{"compound": "CH2* on CO-precovered Rh(111), 9.9 CO nm⁻²", "system": "periodic surface cell of 1.01 square nanometres", "method": "rev-vdW-DF2", "remark": "this method missed its lab check on clean surfaces", "energy of formation from CH4(g) and H2(g) [eV]": 1.11, "adsorption energy relative to that on the clean surface (positive = destabilized) [eV]": 0.45}
{"compound": "amorphous phase of In-Ga-Zn-O with 1:2:1 cation stoichiometry", "system": "O atom (neighbours In at 2.14 Å (which has 5 O), In at 2.17 Å (6 O), Zn at 2.18 Å (5 O), In at 2.19 Å (6 O); 2.9 Å from the defect) at an O vacancy holding one H (charge +1; as H on metal; the missing O was bonded to 1 In and 2 Ga; nearest metals Ga at 1.7 Å, In at 2.7 Å, Ga at 2.9 Å, Ga at 3.0 Å and Zn at 3.1 Å)", "method": "HSE06 ΔSCF on r²SCAN geometries", "remark": "not checked against measurements; a learned potential made the glass; without the cell's charged background, about 0.2 eV higher per unit of positive charge", "ΔBE(O 1s) relative to the O mean in the defect-free film [eV]": -0.92}
{"compound": "HfSiO4", "space_group": "I41/amd", "system": "fluorine–vacancy complex (F(O)–V(Hf)), charge 0, spin 1/2, about C1 symmetry, nucleus: O with 1 Si at 1.63 Å and 2 Hf at 2.11 to 2.28 Å, 2.82 Å from the atom with the most spin", "method": "HSE06", "remark": "this charge is never the stable one", "smallest-magnitude principal value of the ¹⁷O hyperfine tensor [MHz]": -0.14, "¹⁷O A-tensor eigenvalue of intermediate magnitude [MHz]": -0.24, "¹⁷O A-tensor eigenvalue of largest magnitude [MHz]": -12.6, "core contribution to the ¹⁷O Fermi contact term [MHz]": 3.14}
{"compound": "Co_6/β-Si3N4(10-10), NH2 density 4.5 nm⁻², NH density 4.5 nm⁻²", "system": "most stable structure located, not reacted with the substrate", "method": "r²SCAN+rVV10", "remark": "this method missed its lab check; an atom lies within the surface", "cluster binding energy per atom with respect to atoms in vacuum (> 0 if bound) [eV]": 2.91, "energy to split into supported clusters of 4 and 2 atoms [eV]": 2.69, "energy to split into supported clusters of 3 and 3 atoms [eV]": 2.86}
{"compound": "4H-SiC", "space_group": "P63mc", "system": "gallium–fluorine complex (Ga(Si)–F(i)), 4H polytype, charge 0, Cs symmetry, atom: the defect's F, with 1 C and 1 Ga as neighbours", "method": "RPBE at r²SCAN's lattice", "Einstein frequency along the stiffest axis (all other atoms fixed) [cm-1]": 721}
{"compound": "amorphous gallium zinc oxide with an atomic Ga:Zn ratio of 2:1", "system": "O atom (bonded to 2 Ga and 1 Zn; 3.38 Å from the defect) at interstitial H (charge -1; as a hydroxyl; nearest metals Zn at 2.3 Å, Ga at 2.4 Å, Ga at 2.5 Å, Ga at 2.7 Å and Ga at 2.8 Å)", "method": "HSE06 on r²SCAN geometries", "remark": "such values missed their lab check; a learned potential made the glass; metals trap two of the electrons; includes a lasting rearrangement of the glass", "C_Q(¹⁷O) [MHz]": 5.29}
{"compound": "the product complex of the gas-phase silylation Co(EtCp)2 + SiH4 → Co(EtCp)(SiH3) + EtCpH", "system": "doublet; EtCpH: 1-ethylcyclopentadiene", "method": "r²SCAN-D4//ωB97X-D3(BJ)", "remark": "not checked against measurements", "enthalpy relative to the separated reactants at 298 K [kJ/mol]": 28.6}
{"compound": "gas-phase ion-pair dissociation e⁻ + MoCl4Br → MoCl3Br⁺ + Cl⁻ + e⁻", "method": "CCSD(T)//ωB97X-D3(BJ)", "remark": "not checked against measurements; some of this molecule's thresholds have a large triples correction", "reaction threshold energy from thermochemistry at 0 K [eV]": 7.01}
{"compound": "cluster of 5 Sb atoms on the bare ZrN(100) surface", "system": "most favorable lying-down configuration", "method": "r²SCAN+rVV10", "remark": "the flat form isn't level", "r_min(Sb-Sb) within the cluster [angstrom]": 2.83, "distance to the nearest surface N atom [angstrom]": 2.18, "Q_Bader of the cluster [e]": -1.98, "ms of the cluster (Hirshfeld, net) [μ_B]": 0.0, "cluster adhesion energy referenced to the unrelaxed gas-phase cluster in its supported shape (positive means bound) [eV]": 9.44}
{"compound": "Al(MeCp)I2 adsorbed on Al-terminated D023-ZrAl3(110)", "method": "rev-vdW-DF2", "remark": "some starts fell apart, so it may be short-lived", "ΔE_ZPE upon adsorption [eV]": -0.03, "net charge of the adsorbed species by Bader analysis [e]": -1.19, "change in work function due to adsorption of one adsorbate per 1.47 nm² [eV]": -0.17, "highest-frequency harmonic mode of the adsorbate [cm-1]": 3128}
{"compound": "amorphous gallium zinc oxide with an atomic Ga:Zn ratio of 1:2", "system": "O atom (bonded to 1 Ga and 3 Zn at 1.93 to 2.07 Å), undefected host, quenched structure no. 7", "method": "HSE06 on r²SCAN geometries", "remark": "such values missed their lab check; a learned potential made the glass", "C_Q(¹⁷O) [MHz]": -1.40}
{"compound": "GaN", "system": "rhodium-on-gallium substitution (Rh(Ga)), charge -1, spin 3/2, about C3v symmetry, nucleus: Rh with 4 N at 2.13 Å, part of the defect and with the most spin", "method": "PBEsol on HSE06 geometries", "remark": "transition-metal guests' couplings missed their lab check; the orbital term is left out, and may be large", "A_iso(¹⁰³Rh) [MHz]": 23.1, "anisotropic ¹⁰³Rh hyperfine constant b (A∥ = a + 2b) [MHz]": 0.03}
{"compound": "Ge", "system": "vacancy–oxygen complex (V(Ge)–O(i)), overall spin moment 0 μB when the defect charge is 0, 1 μB when it is -1", "method": "HSE06", "generalized coordinate change ΔQ, charge states 0/-1 [amu^½ Å]": 2.83, "max. atomic displacement, 0/-1 [angstrom]": 0.13}
{"compound": "reaction 4 TiCpCl3(g) + 2 SiH4(g) → TiSi2(s) + 3 TiCl4(g) + 26/3 C2H2(g) + 8/3 CH4(g)", "method": "ωB97M-V with measured sublimation enthalpies and rev-vdW-DF2's formation energy of the solid", "remark": "this method missed its lab check", "reaction enthalpy at 298 K [eV]": 16.36}
{"compound": "single Br atom inserted into amorphous Ti37Al27C36", "system": "in one cell, at the most stable site, with nearby atoms Al 2.51, Ti 2.62, Ti 2.66, Ti 2.74 Å away, without zero-point energy", "method": "RPBE on rescaled r²SCAN geometries", "remark": "not checked against measurements; the glass itself settled at a site, which makes this unsure; a most stable site has a host atom moved to another place, and a lower one may have been missed; a learned potential made the glass", "incorporation energy per atom at the most stable site (Br2 gas reference) [eV]": 0.18}
{"compound": "H/Si(001)-(2×1), H-covered everywhere but the reaction site", "system": "reaction PH2C(CH3)3(g) → PH2* + C(CH3)3* (dissociative adsorption) at the two atoms of one dimer (bare Si and bare Si), 2.36 nm² simulation cell", "method": "r²SCAN+rVV10", "remark": "not checked against measurements", "adsorption energy of the reactant before it reacts (negative values mean binding) [eV]": -1.64, "reaction energy ΔE, separated reactants → product [eV]": -2.79}
{"compound": "amorphous indium zinc oxide with an atomic In:Zn ratio of 1:2", "system": "Zn atom (bonded to 4 O; 3.80 Å from the defect) (the higher in coupling of 2 such) at an O vacancy holding one H (charge +1; as H on metal; the missing O was bonded to 2 In and 2 Zn; nearest metals Zn at 1.9 Å, In at 2.0 Å, Zn at 2.3 Å, In at 2.4 Å and Zn at 3.3 Å)", "method": "LAK on r²SCAN geometries", "remark": "such values missed their lab check; a learned potential made the glass", "C_Q(⁶⁷Zn) [MHz]": 30.2}
{"compound": "free-standing wurtzite (P6_3mc) ZnO(0001) slab with 6 cation layers", "system": "(2×2) surface cell of 36 Å², F⁻ added to the positive face and H⁺ to the negative face, 1 of each", "method": "r²SCAN+rVV10", "remark": "not checked against measurements", "expansion (+) or contraction (−) of the 1–2 cation layer spacing relative to bulk (numbering starts at the face the polarization points toward) [%]": -3.7, "expansion (+) or contraction (−) of the 2–3 cation layer spacing relative to bulk (numbering starts at the face the polarization points toward) [%]": -2.3, "expansion (+) or contraction (−) of the 3–4 cation layer spacing relative to bulk (numbering starts at the face the polarization points toward) [%]": -2.1, "expansion (+) or contraction (−) of the 4–5 cation layer spacing relative to bulk (numbering starts at the face the polarization points toward) [%]": -2.0, "expansion (+) or contraction (−) of the 5–6 cation layer spacing relative to bulk (numbering starts at the face the polarization points toward) [%]": -1.8}
{"compound": "reactant complex of the gas-phase reaction Mo((CH3)3CN)2(N(CH3)2)2 + SiH3OH → Mo((CH3)3CN)2(N(CH3)2)(OSiH3) + HN(CH3)2", "system": "singlet; second reactant: a molecular model of a lone silanol, in its smallest model; surface modeled: silica", "method": "ωB97X-D3(BJ)", "d(Mo–N) for the bond broken by the reaction [angstrom]": 1.99, "Mayer bond order of the reaction's scissile Mo–N bond": 0.69, "d(H–O) for the bond broken by the reaction [angstrom]": 0.99, "Mayer bond order of the reaction's scissile H–O bond": 0.83, "r_Mo–O (bond formed during the reaction) [angstrom]": 3.66, "Mo-O MBO (bond formed on reaction)": 0.06}
{"compound": "antiparallel ZnBr2/SnS2 heterobilayer (CdI2-type ZnBr2 on top) in AbC BaC stacking", "system": "atomic planes listed from the bottom, A/B/C for anions, layers strained to share one in-plane unit cell", "method": "rev-vdW-DF2", "remark": "not checked against measurements; sensitive to the choice of valence shells", "stacking energy ΔE_stack relative to the AbC AcB registry [meV per unit cell]": 1.73, "interlayer distance between facing atomic planes [angstrom]": 3.139}
{"compound": "clean, dimer-reconstructed Si0.5Ge0.5(100) with buckled dimers in a p(2×2) cell", "system": "etch step CH3F(g) → CH3 (on 1 Ge) + F (on 1 Si) (CH3F breaking its C-F bond), lateral cell size: 1.22 nm²", "method": "transition-state theory on HSE06-D3(BJ)//r²SCAN+rVV10", "remark": "not checked against measurements; one random arrangement of the alloy", "log10 of the reaction rate per free site in s⁻¹ from the gas phase at 1 Torr and 25 °C": 2.0, "log10 of the reaction rate per free site in s⁻¹ from the gas phase at 1 Torr and 250 °C": 2.1, "log10 of the reaction rate per free site in s⁻¹ from the gas phase at 1 Torr and 600 °C": 2.4, "base-10 logarithm of the first-order rate constant in s⁻¹ for reaction of the adsorbed reactant at 25 °C": 7.5, "base-10 logarithm of the first-order rate constant in s⁻¹ for reaction of the adsorbed reactant at 250 °C": 9.6, "base-10 logarithm of the first-order rate constant in s⁻¹ for reaction of the adsorbed reactant at 600 °C": 10.8}
{"compound": "an O vacancy near the interface of amorphous SiO2 on β-Ga2O3(-201)", "system": "5.1 Å into the amorphous SiO2 from interface 1, total charge 0, reaction: Si-Si + H2 → Si-H + H-Si", "method": "RPBE", "remark": "one path at one site in one model; the reactants have a lower arrangement; not checked against measurements", "relative energy of the initial state (zero: separated neutral site and H2 gas molecule) [eV]": 0.91}
{"compound": "dissociation of adsorbed Ru(1,3-cyclohexadiene)(CO)3 into Ru(cyclo[CH2CHCHCHCHCH])(CO)3* and H* over Ru(0001) at a precoverage of 3.8 CO per nm²", "system": "1.59 nm² cell, chd: 1,3-cyclohexadiene", "method": "r²SCAN+rVV10//rev-vdW-DF2", "remark": "the same calculation in rev-vdW-DF2 missed its lab check on clean surfaces' barriers; it binds differently on the clean surface", "difference in gas-referenced transition-state energy between the covered and clean surfaces (covered − clean) [eV]": 0.61}
{"compound": "α-Al2O3", "space_group": "R-3c", "system": "Mg on Al's site next to Y on Al's site, charge 0, spin 1/2, about C1 symmetry, nucleus: Al with 6 O at 1.80 to 1.99 Å, 1.97 Å from the atom with the most spin", "method": "HSE06", "remark": "the sign means little, as η is near 1", "²⁷Al CQ [MHz]": 3.84, "nuclear quadrupole coupling asymmetry η": 0.96}
{"compound": "NiSi", "space_group": "Pnma", "system": "dissolved Cd, rich limits set by the pure elements or spontaneous vacancies, ignoring other compounds", "method": "PBEsol on r²SCAN geometries", "remark": "the same calculation in r2SCAN missed its lab check; this route is in doubt", "activation energy for Si-vacancy-mediated diffusion at equilibrium under Ni-rich conditions, referenced to the most stable site [eV]": 2.43, "equilibrium activation energy Q for diffusion via Si vacancies in the Si-rich limit, measured from its lowest-energy site [eV]": 3.61}
{"compound": "diamond (C)", "system": "beryllium–oxygen complex (Be(C)–O(C)), charge +1, spin 1/2, about Cs symmetry, nucleus: C with 3 C at 1.50 to 1.53 Å and 1 Be at 1.63 Å, 2.71 Å from the atom with the most spin, mean of 2 alike", "method": "r²SCAN on HSE06 geometries", "remark": "in a test radical the isotropic part was over 25% off the all-electron value", "isotropic ¹³C hyperfine coupling constant [MHz]": 16.4, "anisotropic ¹³C HFC A_aniso (A∥ = A_iso + 2A_aniso) [MHz]": 8.06}
{"compound": "amorphous HfO2 with 6.7 OH per nm²", "system": "surface Hf atom (bonded to 6 O, and to Cl of the adsorbate; 3.1 Å below the adsorbate-free surface's top heavy atom) beside intact adsorbed Si2Cl6, coverage 0.84 per nm²", "method": "PBEsol ΔSCF on r²SCAN+rVV10 geometries", "remark": "its lab check passed, but had no case like this; one small patch, and a learned potential made the glass; at best metastable, as a reacted form is lower; less sure for a transition metal in a compound", "hafnium 4f7/2 core-electron binding energy shift (ΔCEBE) from the same level in the substrate [eV]": 0.48}
{"compound": "a free-standing (101) film of 6 cation layers cut from anatase (I41/amd) TiO2", "system": "2×1 cell, bare, doped with 1 Ta for Ti and 1 N for O per 39 Å² cell, dopants in the outermost cation layer", "method": "LDA on r²SCAN+rVV10 geometries", "remark": "not checked against measurements", "solution energy (taking up monoclinic TaON and giving off rutile TiO2) [eV per Ta]": 0.280, "ΔE_vac(doped) − ΔE_vac(undoped) with ΔE_vac taken as dopant-side face minus far face [eV]": -0.07}
{"compound": "α-cristobalite SiO2(101) with 4.9 single silanols per nm²", "system": "reaction O-Mg(C5H5)* + H2 → O-MgH* + CpH (co-reactant's ligand exchange; following O-H* + MgCp2 → O-Mg(C5H5)* + CpH; the grafted Mg is bonded to one O and one OH of the surface), 1.63 nm² cell", "method": "transition-state theory on HSE06-D3(BJ)//r²SCAN+rVV10 with a CCSD(T) cluster correction", "remark": "r2SCAN+rVV10 missed its lab check on barriers", "log10 of the reaction rate per free site (s⁻¹) from the gas phase at 1 Torr and 100 °C": -14.0, "log10 of the reaction rate per free site (s⁻¹) from the gas phase at 1 Torr and 200 °C": -10.3, "log10 of the reaction rate per free site (s⁻¹) from the gas phase at 1 Torr and 300 °C": -7.8, "log10 of the reaction rate per free site (s⁻¹) from the gas phase at 1 Torr and 400 °C": -6.1}
{"compound": "W–O bond cleavage in WO2(OH)-OWO2OH (a cluster model of WO3) by H2SO4 in aqueous solution", "system": "reactants plus 3 explicit H2O, preformed etchant complex conc. 1 M, incoming group attaches to the metal first", "method": "ωB97M-V/C-PCM//B3LYP-D4", "remark": "this method missed its lab check; the change with temperature is unreliable; the metal has fewer neighbors than in many solids, so may react far more easily than its film; the metal may hold too few waters; ωB97M-V's barriers on metals are below measured ones; forms with a further bridge, which can be much lower, were left out", "log10 of the reaction rate per bond in 1/s from the Eyring equation at 80 °C with the preassociated etchant complex at 1 M": 7.4, "log10 of the reaction rate per bond in 1/s from the Eyring equation at 160 °C with the preassociated etchant complex at 1 M": 8.6}
{"compound": "Al5W", "space_group": "P6322", "system": "oxygen–vacancy complex (O(i)–V(Al)), V_Al(6g)", "method": "RPBE", "remark": "not checked against measurements", "formation energy above that of the most favorable O site, at the Al-rich extreme where the formation energy of a native defect falls to zero [eV]": 1.29, "formation energy above that of the most favorable O site, at the W-rich extreme where the formation energy of a native defect falls to zero [eV]": 0.81, "defect formation energy relative to the lowest-energy O site, with chemical potentials halfway between their extremes [eV]": 1.05}
{"compound": "a-ZrSiO4", "system": "reaction Si-O + NH3 → Si-NH2 + H-O of one molecule with one Si-O bond, for one 1.64 Å Si–O bond chosen for a low-energy transition state, attacked Si bonded to 4 O, leaving O bonded to 1 Si and 2 Zr at 100° and 137° to that bond", "method": "PBE0-D3(BJ) on r²SCAN+rVV10 geometries", "remark": "not checked against measurements; a learned potential made the glass; other bonds change too; the search is unsure in glasses with a metal", "reactant complex energy with respect to the isolated molecule and the empty glass [eV]": -1.03}